Calculated properties

PBE0-D3(BJ)//ωB97X-D3(BJ) run on gas-phase addition pathway from MoO₂Br₂ + SiH₂Cl₂ to MoO(SiH₂ClO)Br₂Cl (remark: not checked against measurements) finished: H(TS) − H(separated reactants) at 298 K on the singlet (S = 0) surface = 65.3 kJ/mol
r2SCAN-D4//PBE0-D3(BJ) run on gas-phase reaction Al(CH3CH(CH2)CH3)Cl2 → Al(CH3)Cl2 + CH3CHCH2 (remark: the same calculation in ωB97M-V missed its lab check on main-group barriers) finished: Eyring activation enthalpy at 298 K (single step) = 126.5 kJ/mol
r2SCAN-D4//PBE0-D3(BJ) run on gas-phase reaction Al(EtCp)(CH3)2 → AlH(CH3)2 + cyclo[C(CHCH3)CHCHCHCH] (remark: the same calculation in ωB97M-V missed its lab check on main-group barriers; the saddle lies below the separated products; a bond opens before this saddle, over an unknown barrier) finished: Eyring activation enthalpy at 298 K (single step) = 148.8 kJ/mol
r2SCAN-D4//PBE0-D3(BJ) run on gas-phase reaction Se(NiPr2)2 → SeH(NiPr2) + iPrN=CMe2 (remark: not checked against measurements) finished: one-step enthalpy of the transition state relative to the reactants at 298 K = 124.3 kJ/mol